Computed values

1. rhombohedral Sb2Se2Te (R-3m): LDA (remark: doubtful: it includes the strain energy of another functional's geometry) heat of formation -0.14 eV/atom
2. rhombohedral Cs2GeCl3I3 (R3m): PBE mean atomic volume 39.8 A^3/atom
3. cubic IrNiSi (F-43m), in the CoNiSi lattice: LDA (remark: doubtful) total DOS at the Fermi energy 0.578 states/eV per atom
4. alpha-quartz-type CO2, at p = 10 GPa: GLLB-SC electron band mass 1.22 mₑ